Relaxed structures from a DFT study of an O vacancy near the interface of amorphous Al2O3 on ZnO(11-20)

They can include metastable forms and reference structures, such as a clean host or a free molecule. Learned potentials proposed many of the starting structures, and made any amorphous part.

A reaction's end (Al50H2O138Zn64, charge +2), relaxed in r2SCAN:
254
Lattice="11.2082 0 0 0 10.4233 0 0 0 24.4161" pbc="T T T"
Zn 7.519 2.713 0.253
O 3.925 7.17 0.532
O 9.68 1.756 0.6
O 7.555 4.674 0.597
Zn 3.804 5.173 0.638
O 7.547 10.079 0.591
Zn 9.543 10.227 0.616
Zn 1.856 2.63 0.794
O 1.849 4.626 0.754
Zn 1.976 7.918 0.783
Zn 7.624 7.985 0.85
O 1.98 9.822 0.783
O 3.771 2.085 0.859
O 9.452 7.299 0.857
Zn 3.723 0.079 0.955
Zn 9.309 5.275 0.995
O 6.736 2.119 2.162
Zn 6.651 5.221 2.201
Zn 6.724 0.159 2.307
Zn 10.348 2.531 2.269
O 4.744 4.662 2.281
Zn 4.823 7.817 2.267
O 4.881 9.808 2.336
Zn 1.029 10.406 2.343
O 1.036 1.97 2.387
Zn 4.885 2.697 2.393
O 10.406 4.528 2.397
O 1.115 7.187 2.439
O 6.678 7.213 2.361
O 10.379 9.781 2.353
Zn 1.037 5.236 2.478
Zn 10.474 7.83 2.454
Zn 7.618 2.639 3.842
O 3.916 1.971 3.941
O 9.47 1.97 3.935
O 7.584 4.612 3.886
O 3.912 7.21 3.915
O 7.611 9.802 3.892
Zn 2.038 2.576 3.965
O 2.037 4.556 4.006
Zn 3.887 5.235 3.952
Zn 9.459 5.179 4.021
O 9.483 7.157 4.016
Zn 2.048 7.841 4.027
Zn 7.619 7.815 3.971
O 2.035 9.809 3.969
Zn 3.909 10.41 3.958
Zn 9.477 10.417 3.968
O 6.722 1.964 5.498
Zn 4.857 2.593 5.547
Zn 10.438 2.57 5.534
Zn 6.704 5.195 5.532
Zn 6.716 10.405 5.536
O 1.097 1.95 5.58
O 10.441 4.547 5.609
O 4.833 4.571 5.557
Zn 1.099 5.179 5.62
O 1.105 7.156 5.626
O 6.708 7.17 5.603
Zn 4.845 7.795 5.552
Zn 10.442 7.781 5.61
O 4.853 9.77 5.556
O 10.434 9.761 5.574
Zn 1.09 10.396 5.577
Zn 7.667 2.559 7.109
O 7.654 4.537 7.147
O 3.926 1.939 7.162
O 9.53 1.924 7.177
Zn 2.06 2.567 7.163
O 2.052 4.543 7.234
Zn 3.917 5.174 7.182
Zn 9.525 5.153 7.238
O 9.52 7.131 7.238
O 3.923 7.15 7.189
Zn 2.053 7.772 7.227
Zn 7.656 7.771 7.206
O 2.047 9.748 7.183
O 7.656 9.747 7.152
Zn 3.911 10.382 7.154
Zn 9.52 10.368 7.201
Zn 4.91 2.559 8.731
O 1.144 1.926 8.803
O 6.765 1.909 8.763
Zn 10.481 2.535 8.763
O 4.871 4.535 8.809
Zn 6.743 5.156 8.758
Zn 10.473 7.741 8.828
Zn 4.876 7.763 8.786
O 4.869 9.736 8.758
O 10.46 9.721 8.831
Zn 1.11 10.369 8.781
Zn 6.737 10.351 8.771
O 10.469 4.51 8.871
Zn 1.129 5.14 8.856
O 1.134 7.118 8.871
O 6.745 7.132 8.871
Zn 7.731 2.517 10.329
Zn 2.148 2.566 10.338
Zn 3.91 10.367 10.332
O 4.005 1.932 10.367
O 9.589 1.86 10.418
O 7.696 4.495 10.352
Zn 3.945 5.136 10.413
O 3.977 7.11 10.435
Zn 2.113 7.74 10.432
O 2.057 9.706 10.371
O 7.684 9.703 10.381
O 2.066 4.544 10.505
Zn 9.569 5.096 10.516
O 9.562 7.085 10.471
Zn 7.703 7.734 10.456
Zn 9.56 10.289 10.468
Zn 10.622 2.474 11.932
O 4.914 9.718 11.914
O 1.273 1.805 11.985
Zn 4.928 2.486 12.004
Zn 6.843 5.081 12.011
O 6.836 1.876 12.051
O 4.933 4.507 12.104
Zn 10.495 7.649 12.092
Zn 4.873 7.722 12.066
Zn 1.19 10.232 12.058
Zn 6.795 10.237 12.06
O 10.559 4.427 12.174
Zn 1.206 5.137 12.223
O 1.218 7.171 12.219
O 10.495 9.662 12.169
O 6.742 7.055 12.275
O 8.066 4.245 13.245
O 8.099 9.24 13.196
O 2.618 9.441 13.223
O 3.733 1.607 13.314
O 9.312 1.598 13.403
Al 7.763 2.547 13.438
O 2.486 4.146 13.419
O 9.357 6.663 13.393
O 3.713 6.779 13.429
Al 2.161 2.373 13.46
Al 4.143 10.318 13.481
Al 4.024 5.021 13.574
Al 7.84 7.547 13.606
Al 2.24 7.779 13.576
Al 9.518 10.179 13.707
Al 9.772 4.934 13.784
O 0.664 2.681 14.357
O 5.542 10.009 14.434
O 0.345 5.478 14.528
O 11.028 0.153 14.609
H 9.972 7.998 14.69
O 6.775 2.054 14.813
Al 10.406 1.906 14.876
O 4.857 4.35 14.966
O 9.642 3.681 15.136
O 1.363 8.109 15.141
H 10.006 8.587 15.159
Al 1.228 4.095 15.33
Al 6.796 0.297 15.361
O 7.595 7.26 15.359
O 8.566 10.409 15.446
Al 0.994 9.85 15.734
O 2.413 0.381 15.777
O 2.63 5.701 15.843
Al 0.813 6.591 15.887
O 2.49 3.052 16.007
Al 6.115 3.232 15.973
O 6.897 4.828 16.343
Al 3.73 4.219 16.393
Al 6.303 6.488 16.43
O 5.046 7.745 16.354
O 10.173 1.759 16.635
O 10.362 6.612 16.677
Al 8.793 7.353 16.712
Al 3.132 1.536 16.916
Al 10.013 3.498 16.869
O 6.339 0.074 17.047
O 4.671 2.745 17.001
O 0.374 4.345 16.971
Al 3.554 6.827 16.985
Al 9.433 0.116 17.064
O 11.081 9.68 17.196
O 7.308 2.684 17.346
O 4.596 5.454 17.522
Al 5.021 9.207 17.604
O 1.495 6.854 17.688
O 8.768 8.815 17.699
O 3.939 0.126 17.906
O 7.427 6.728 17.875
Al 7.47 4.378 17.953
O 9.239 4.441 18.2
Al 11.199 5.857 18.209
Al 7.009 1.228 18.263
O 3.741 7.974 18.332
O 2.109 1.595 18.471
O 8.659 0.703 18.615
O 2.775 4.187 18.828
Al 7.588 8.226 18.919
Al 10.996 8.997 18.87
Al 1.315 3.046 19.129
Al 4.509 4.483 19.068
Al 2.246 7.67 19.113
O 6.085 9.13 19.135
Al 2.775 0.132 19.225
O 10.524 7.268 19.219
O 6.282 4.177 19.256
O 1.541 9.249 19.302
O 10.84 2.384 19.385
O 0.379 4.727 19.54
O 6.248 1.479 19.929
Al 9.948 3.911 19.864
Al 9.661 1.232 20.1
O 10.319 9.922 20.214
O 8.599 2.747 20.298
O 2.147 6.653 20.454
O 8.054 7.753 20.516
Al 5.659 10.275 20.476
Al 6.942 3.122 20.593
Al 2.298 4.819 20.684
O 3.865 10.288 20.671
O 4.172 4.74 20.79
Al 9.665 6.959 20.816
O 1.804 3.036 20.873
O 9.412 5.201 20.968
O 6.836 4.381 21.849
O 11.019 7.664 21.79
O 6.599 9.664 21.838
O 1.362 0.165 22.023
O 10.133 1.174 21.967
Al 10.864 9.917 21.975
Al 5.247 5.087 22.139
Al 1.578 7.106 22.149
Al 7.059 7.803 22.14
Al 1.64 1.97 22.213
O 5.429 6.846 22.161
O 1.795 5.29 22.358
Al 3.106 10.107 22.373
O 2.911 8.266 22.542
Al 8.614 4.93 22.609
O 3.283 1.567 22.74
O 8.527 6.84 22.72
O 8.752 3.25 23.084
Al 10.111 2.258 23.378
Al 4.556 7.926 23.43
O 0.66 2.79 23.486
O 4.576 4.173 23.515
O 10.162 9.242 23.474
O 6.106 1.586 23.613
O 10.267 5.307 23.626
Al 10.233 7.393 23.601
O 4.499 9.805 23.588
Al 6.338 10.178 23.615
Al 4.533 2.396 23.685
Al 0.817 5.069 23.777
O 6.386 8.251 23.817
O 0.855 6.981 23.93

A reaction's end (Al50H2O138Zn64, charge +2), relaxed in r2SCAN:
254
Lattice="11.2082 0 0 0 10.4233 0 0 0 24.4161" pbc="T T T"
Zn 7.5 2.754 0.209
O 7.607 4.821 0.403
O 3.908 7.215 0.522
O 7.562 10.133 0.535
O 9.799 1.796 0.602
Zn 3.793 5.214 0.592
Zn 9.57 10.286 0.626
Zn 1.846 2.655 0.741
O 1.844 4.659 0.75
O 3.768 2.127 0.801
Zn 1.971 7.964 0.788
Zn 7.629 8.043 0.797
O 1.983 9.862 0.812
Zn 3.726 0.123 0.92
O 9.463 7.378 0.874
Zn 9.339 5.359 1.064
O 6.772 2.192 2.099
Zn 6.68 5.276 2.087
O 4.785 4.699 2.214
Zn 4.836 7.866 2.234
Zn 6.747 0.21 2.26
Zn 10.389 2.569 2.287
Zn 4.891 2.729 2.337
O 6.695 7.257 2.317
O 4.902 9.863 2.305
Zn 1.046 0.034 2.366
O 1.08 2.021 2.38
O 10.419 4.567 2.429
O 10.393 9.836 2.373
Zn 1.058 5.271 2.477
O 1.121 7.223 2.45
Zn 10.492 7.889 2.473
Zn 7.638 2.683 3.813
O 7.592 4.659 3.806
Zn 3.937 0.018 3.94
O 3.96 2.007 3.909
O 9.489 2.013 3.946
Zn 3.935 5.264 3.906
O 3.939 7.243 3.889
Zn 7.625 7.854 3.935
O 7.617 9.848 3.858
Zn 9.486 0.035 3.985
Zn 2.077 2.61 3.962
O 2.08 4.591 3.989
Zn 9.467 5.219 4.045
O 9.489 7.197 4.023
Zn 2.074 7.873 4.025
O 2.062 9.843 3.983
Zn 6.735 0.012 5.517
O 6.756 1.998 5.476
Zn 4.883 2.616 5.534
O 4.863 4.596 5.523
Zn 6.733 5.217 5.49
Zn 4.862 7.819 5.536
Zn 1.116 0.001 5.592
O 1.131 1.979 5.579
Zn 10.467 2.593 5.551
O 10.465 4.574 5.612
Zn 1.13 5.204 5.598
O 1.125 7.183 5.624
O 6.728 7.195 5.572
Zn 10.463 7.811 5.611
O 4.872 9.796 5.55
O 10.453 9.793 5.585
Zn 7.695 2.575 7.103
O 7.673 4.557 7.121
O 7.673 9.764 7.134
O 9.561 1.945 7.203
O 3.962 1.955 7.154
Zn 2.088 2.577 7.182
O 2.086 4.556 7.201
Zn 3.954 5.183 7.161
Zn 9.546 5.164 7.246
O 9.535 7.145 7.233
O 3.945 7.164 7.176
Zn 2.075 7.79 7.228
Zn 7.67 7.783 7.181
O 2.067 9.767 7.201
Zn 3.933 10.396 7.16
Zn 9.54 10.388 7.218
Zn 4.933 2.557 8.743
O 1.181 1.93 8.823
O 6.8 1.917 8.764
Zn 10.518 2.534 8.805
O 4.909 4.538 8.789
Zn 6.783 5.149 8.762
Zn 1.15 5.151 8.81
Zn 10.486 7.748 8.816
Zn 4.9 7.766 8.776
O 4.882 9.742 8.777
Zn 1.137 10.373 8.815
Zn 6.749 10.359 8.754
O 10.49 4.516 8.874
O 1.147 7.135 8.873
O 6.77 7.131 8.851
O 10.475 9.727 8.851
Zn 7.766 2.492 10.344
O 4.036 1.922 10.377
Zn 2.165 2.56 10.401
O 7.735 4.473 10.368
O 2.092 4.551 10.425
Zn 3.974 5.121 10.395
O 4.009 7.105 10.428
Zn 2.15 7.734 10.433
Zn 7.714 7.737 10.435
O 2.067 9.694 10.41
O 7.704 9.707 10.364
Zn 3.922 10.361 10.366
O 9.64 1.884 10.486
Zn 9.616 5.038 10.549
O 9.561 7.043 10.468
Zn 9.579 10.321 10.49
Zn 10.6 7.716 11.92
O 1.365 1.8 12.043
Zn 4.887 2.49 12.041
Zn 6.891 5.004 12.038
O 4.937 9.716 11.971
Zn 6.811 10.255 12.028
O 6.827 1.888 12.072
Zn 10.698 2.401 12.063
O 4.986 4.515 12.093
Zn 4.883 7.718 12.068
Zn 1.212 10.268 12.122
O 10.57 4.395 12.239
Zn 1.214 5.084 12.152
O 6.771 6.982 12.242
O 1.224 7.127 12.229
O 10.49 9.649 12.178
O 8.053 9.168 13.149
O 2.528 4.13 13.195
O 2.624 9.42 13.247
O 8.137 4.214 13.35
O 9.255 1.51 13.449
O 3.762 1.617 13.401
O 9.451 6.618 13.44
O 3.711 6.807 13.417
Al 7.768 2.509 13.465
Al 3.975 5.048 13.502
Al 4.131 10.319 13.531
Al 7.779 7.508 13.59
Al 2.216 7.767 13.605
Al 2.204 2.439 13.654
Al 9.466 10.036 13.784
Al 9.845 4.77 13.915
H 9.898 7.179 14.138
O 0.534 2.525 14.268
O 10.968 0.03 14.632
O 5.479 10.049 14.564
O 0.361 5.33 14.703
Al 10.32 1.737 14.948
O 6.757 2.137 14.867
O 4.718 4.47 14.956
H 9.799 8.328 14.959
O 1.294 8.054 15.138
O 9.816 3.557 15.342
O 7.614 7.094 15.296
Al 6.741 0.395 15.426
O 8.472 10.388 15.435
Al 0.686 3.771 15.546
O 2.374 3.08 15.748
O 2.29 0.356 15.767
Al 5.877 3.387 15.764
Al 0.904 9.752 15.774
O 2.68 5.908 15.973
Al 0.897 6.535 16.012
O 6.916 4.696 16.326
Al 9.056 7.594 16.277
O 5.296 7.827 16.388
Al 3.481 4.278 16.502
Al 6.407 6.399 16.48
O 10.32 6.47 16.635
O 10.183 1.492 16.684
Al 3.097 1.507 16.841
O 4.601 2.729 16.835
Al 3.837 6.907 16.867
O 6.375 0.289 17.13
Al 9.337 10.358 17.095
O 10.97 9.473 17.228
Al 9.797 3.094 17.345
O 0.321 3.884 17.277
O 4.738 5.497 17.456
O 8.529 8.699 17.53
O 7.933 2.792 17.605
Al 5.101 9.294 17.574
O 3.928 0.14 17.833
O 1.202 6.804 17.817
Al 7.542 4.571 18.01
O 7.297 6.47 18.03
O 3.661 8.007 18.179
Al 7.174 1.359 18.32
Al 10.878 5.883 18.309
O 2.049 1.584 18.375
O 2.859 4.131 18.365
O 9.34 4.667 18.405
O 8.687 0.541 18.7
Al 1.238 3.139 18.836
Al 7.536 8.032 18.861
Al 4.514 4.5 18.974
Al 2.214 7.612 19.013
Al 11.02 8.944 18.955
O 6.077 9.07 19.092
Al 2.759 0.136 19.155
O 10.696 2.464 19.22
O 6.253 4.078 19.2
O 10.298 7.317 19.296
O 1.56 9.225 19.277
O 0.409 4.808 19.645
O 6.292 1.481 19.919
Al 9.939 3.97 20.019
Al 9.671 1.233 20.111
O 10.391 9.956 20.255
O 8.608 2.741 20.383
O 2.145 6.71 20.447
Al 5.685 10.264 20.401
O 7.94 7.716 20.527
Al 6.934 3.127 20.601
O 3.88 10.307 20.595
O 1.786 3.057 20.669
O 4.031 4.773 20.651
Al 2.099 4.88 20.666
Al 9.548 6.977 20.938
O 9.386 5.207 21.144
O 6.74 4.388 21.835
O 10.993 7.679 21.815
O 6.575 9.688 21.813
O 1.396 0.228 21.976
O 10.201 1.248 21.951
Al 5.135 5.114 22.025
Al 10.912 9.983 21.994
Al 1.664 2.048 22.082
O 5.369 6.868 22.143
Al 1.559 7.159 22.133
Al 7 7.83 22.125
O 1.736 5.329 22.348
Al 3.128 10.162 22.296
O 2.887 8.322 22.53
O 3.303 1.642 22.628
Al 8.532 4.963 22.802
O 8.523 6.936 22.751
O 8.727 3.235 23.106
Al 10.15 2.315 23.372
O 0.703 2.861 23.402
O 4.497 4.225 23.438
Al 4.518 7.969 23.41
O 10.221 9.315 23.494
O 6.089 1.635 23.584
Al 4.517 2.449 23.62
Al 10.252 7.467 23.62
O 4.479 9.863 23.552
Al 6.321 10.226 23.572
O 10.249 5.33 23.703
Al 0.798 5.114 23.79
O 6.341 8.291 23.804
O 0.857 7.02 23.94

A reaction's end (Al50H2O138Zn64, charge +2), relaxed in r2SCAN:
254
Lattice="11.2082 0 0 0 10.4233 0 0 0 24.4161" pbc="T T T"
Zn 7.507 2.749 0.203
O 7.617 4.837 0.371
O 3.909 7.219 0.518
O 7.565 10.14 0.522
O 9.806 1.795 0.593
Zn 3.792 5.218 0.594
Zn 9.576 10.286 0.618
Zn 1.852 2.659 0.739
O 1.845 4.66 0.747
O 3.774 2.126 0.798
Zn 1.97 7.967 0.785
Zn 7.632 8.055 0.793
O 1.983 9.866 0.794
Zn 3.727 0.122 0.918
O 9.466 7.385 0.864
Zn 9.344 5.37 1.065
O 6.781 2.2 2.083
Zn 6.688 5.281 2.072
O 4.794 4.704 2.207
Zn 4.841 7.87 2.234
Zn 6.752 0.217 2.252
Zn 10.394 2.571 2.281
Zn 4.898 2.734 2.333
O 6.702 7.261 2.307
O 4.908 9.867 2.295
Zn 1.05 0.036 2.357
O 1.084 2.023 2.373
O 10.421 4.571 2.423
O 1.124 7.226 2.444
O 10.397 9.838 2.361
Zn 1.06 5.275 2.477
Zn 10.494 7.892 2.471
Zn 7.643 2.689 3.807
O 7.595 4.665 3.792
O 7.621 9.853 3.846
Zn 3.943 0.022 3.936
O 3.967 2.011 3.901
O 9.493 2.018 3.936
Zn 3.942 5.268 3.904
O 3.946 7.247 3.885
Zn 7.629 7.858 3.933
Zn 9.49 0.039 3.976
Zn 2.083 2.614 3.956
O 2.086 4.595 3.983
Zn 9.471 5.224 4.046
O 9.494 7.201 4.018
Zn 2.079 7.876 4.022
O 2.069 9.846 3.968
Zn 6.741 0.016 5.512
O 6.761 2.003 5.465
Zn 4.888 2.621 5.53
Zn 10.471 2.598 5.545
O 4.869 4.601 5.518
Zn 6.74 5.222 5.486
Zn 4.869 7.822 5.537
O 4.879 9.8 5.541
Zn 1.121 0.003 5.58
O 1.134 1.982 5.566
O 10.468 4.579 5.609
Zn 1.134 5.208 5.597
O 1.131 7.187 5.616
O 6.736 7.2 5.569
Zn 10.466 7.813 5.615
O 10.459 9.796 5.568
O 3.967 1.958 7.145
Zn 7.697 2.58 7.098
O 7.676 4.562 7.117
O 7.676 9.767 7.126
O 9.563 1.95 7.19
Zn 2.092 2.581 7.17
O 2.09 4.559 7.197
Zn 3.959 5.187 7.161
Zn 9.551 5.172 7.25
O 3.953 7.167 7.173
O 9.543 7.152 7.236
Zn 2.08 7.793 7.225
Zn 7.676 7.785 7.187
O 2.075 9.77 7.183
Zn 3.942 10.398 7.155
Zn 9.544 10.391 7.203
Zn 4.938 2.561 8.736
O 1.178 1.934 8.804
O 6.803 1.92 8.756
Zn 10.514 2.541 8.798
O 4.913 4.541 8.788
Zn 1.149 5.155 8.808
Zn 6.789 5.154 8.764
Zn 10.49 7.749 8.839
Zn 4.899 7.765 8.784
O 4.888 9.743 8.769
O 10.484 9.732 8.822
Zn 1.142 10.376 8.796
Zn 6.756 10.359 8.752
O 10.488 4.521 8.879
O 1.154 7.136 8.86
O 6.772 7.135 8.853
Zn 7.768 2.498 10.339
O 4.035 1.922 10.365
Zn 2.168 2.567 10.373
O 7.737 4.477 10.371
O 2.095 4.554 10.422
Zn 3.977 5.131 10.393
O 3.998 7.112 10.432
Zn 2.124 7.731 10.444
Zn 7.724 7.725 10.45
O 2.073 9.697 10.389
O 7.704 9.704 10.362
Zn 3.926 10.358 10.358
O 9.637 1.875 10.47
O 9.579 7.07 10.476
Zn 9.585 10.303 10.459
Zn 9.615 5.077 10.556
O 1.349 1.799 12.009
Zn 10.692 2.442 12.027
Zn 4.895 2.492 12.022
Zn 6.904 5.032 12.045
O 4.929 9.719 11.973
Zn 6.809 10.226 12.028
O 6.826 1.875 12.064
O 4.988 4.517 12.097
Zn 1.214 5.104 12.148
Zn 10.502 7.632 12.107
Zn 4.888 7.716 12.073
O 10.484 9.648 12.146
Zn 1.197 10.254 12.081
O 10.574 4.41 12.238
O 6.761 7.004 12.245
O 1.212 7.139 12.224
O 2.524 4.13 13.194
O 8.068 9.158 13.169
O 2.605 9.431 13.242
O 9.258 1.542 13.425
O 3.755 1.625 13.385
Al 7.755 2.522 13.449
O 8.116 4.217 13.361
O 9.412 6.62 13.43
O 3.697 6.812 13.421
Al 3.97 5.055 13.493
Al 4.117 10.323 13.524
Al 2.185 2.43 13.584
Al 7.854 7.457 13.586
Al 2.201 7.773 13.594
Al 9.464 10.119 13.666
Al 9.824 4.888 13.896
O 0.553 2.504 14.272
O 10.934 0.004 14.617
O 5.452 10.054 14.576
O 0.382 5.342 14.709
H 9.897 7.906 14.835
Al 10.318 1.75 14.935
O 6.748 2.125 14.854
O 4.722 4.518 14.97
O 1.285 8.062 15.139
O 9.839 3.577 15.34
O 7.563 7.057 15.3
H 9.826 8.521 15.267
Al 6.749 0.375 15.403
O 8.484 10.388 15.412
Al 0.674 3.777 15.534
Al 5.855 3.368 15.737
O 2.285 0.366 15.759
O 2.363 3.093 15.79
Al 0.904 9.765 15.759
O 2.671 5.917 15.997
Al 0.871 6.543 16.003
O 6.898 4.663 16.33
Al 6.287 6.342 16.418
O 5.257 7.836 16.382
Al 3.465 4.294 16.508
Al 8.763 7.232 16.624
O 10.199 1.488 16.671
O 10.292 6.441 16.66
Al 3.074 1.532 16.825
O 4.597 2.752 16.839
Al 3.793 6.939 16.884
O 6.377 0.278 17.113
Al 9.352 10.34 17.06
O 10.99 9.486 17.222
Al 9.822 3.083 17.337
O 0.325 3.91 17.287
O 4.765 5.549 17.466
O 8.547 8.712 17.541
Al 5.087 9.318 17.546
O 7.948 2.764 17.591
O 3.919 0.161 17.822
O 1.191 6.822 17.817
O 7.446 6.529 17.862
Al 7.559 4.506 17.978
O 3.647 8.032 18.199
Al 7.181 1.338 18.305
Al 10.908 5.854 18.316
O 2.045 1.599 18.372
O 2.872 4.165 18.373
O 9.332 4.652 18.408
O 8.693 0.526 18.684
Al 1.24 3.147 18.839
Al 7.527 8.101 18.871
Al 11.007 8.937 18.938
Al 4.527 4.519 18.972
Al 2.2 7.626 19.025
Al 2.749 0.144 19.143
O 6.056 9.084 19.08
O 10.696 2.461 19.212
O 6.278 4.121 19.191
O 10.284 7.299 19.287
O 1.544 9.235 19.287
O 0.409 4.799 19.659
O 6.285 1.492 19.897
Al 9.933 3.958 20.025
Al 9.671 1.222 20.097
O 10.374 9.939 20.251
O 8.604 2.727 20.373
O 2.146 6.705 20.445
Al 5.668 10.281 20.396
O 7.909 7.677 20.504
Al 6.936 3.132 20.593
O 3.87 10.318 20.588
O 1.799 3.057 20.664
O 4.046 4.771 20.651
Al 2.114 4.877 20.669
Al 9.538 6.962 20.936
O 9.376 5.194 21.147
O 6.736 4.381 21.832
O 10.991 7.663 21.805
O 6.573 9.687 21.794
O 10.208 1.252 21.935
O 1.395 0.23 21.968
Al 5.138 5.111 22.034
Al 10.914 9.986 21.983
Al 1.665 2.05 22.078
O 5.366 6.865 22.142
Al 1.558 7.155 22.132
Al 6.992 7.825 22.121
O 1.747 5.326 22.349
Al 3.124 10.163 22.293
O 2.886 8.323 22.521
O 3.303 1.642 22.627
O 8.527 6.945 22.732
Al 8.528 4.959 22.819
O 8.727 3.225 23.097
Al 10.154 2.313 23.364
O 0.704 2.867 23.393
O 4.496 4.224 23.441
Al 4.516 7.972 23.407
O 10.224 9.316 23.48
O 4.481 9.864 23.541
O 6.09 1.634 23.567
Al 4.518 2.448 23.618
Al 10.255 7.469 23.61
Al 6.322 10.227 23.561
O 10.249 5.33 23.698
Al 0.799 5.111 23.786
O 6.343 8.295 23.794
O 0.859 7.02 23.934
